Computed values

crystal, symmetry, functional, remark, result
YB6(110)/K2S3(100), -, r2SCAN+rVV10, -, closest atomic contact across the interface 1.96 angstrom; interface dipole -0.324 eV
body-centered cubic W(111)/ε-GaSe(0001), -, r2SCAN+rVV10, -, closest atomic contact across the interface 2.55 angstrom; interface dipole -0.322 eV
LaS(100)/CaSe(100), -, r2SCAN+rVV10, this method failed a lab check: work of separation, W_sep 1.31 J/m²
Nb2TaTe8V, C2/m, r2SCAN+rVV10, -, crystal density 7.29 g/cm3; energy relative to competing phases 36 meV atom⁻¹; crystal binding energy relative to isolated atoms 4.39 eV/atom; DOS at the Fermi level 0.24 per eV per atom
CaMnO3(010)/HfO2(010) [Pbca], -, r2SCAN+rVV10, -, W_sep 3.20 J/m²; closest atomic contact across the interface 1.81 angstrom; interface dipole 0.331 eV
P63mc GaN(11-20) on Fm-3m CaO(100), -, r2SCAN+rVV10, -, W_sep 0.857 J/m²; closest atomic contact across the interface 1.98 angstrom; interface dipole 2.11 eV
"I4/mmm Na2HgO2(110) on P42/mnm SnO2(100), fit 3", -, r2SCAN+rVV10 with HSE06 band edges, -, VBO (Na2HgO2 − SnO2) 1.93 eV; CBO (Na2HgO2 − SnO2) 1.87 eV
LuTi/amorphous HfO2 interface, -, r2SCAN with HSE06 band edges, a learned potential made the glass; doubtful, p-type barrier height 4.57 eV